According to DFT (r2SCAN), the (100) surface of Ba2CuGe2O7 (P-421m) (12.7 Å film) (remark: doubtful: two programs disagree under PBEsol) has a magnetization M of 0.1 μB/atom.
At the mBEEF level, a sheet of Bi2Sb2S3Se3 (Pmc21) (2 layers) (remark: doubtful) shows an EA of 4.6 eV.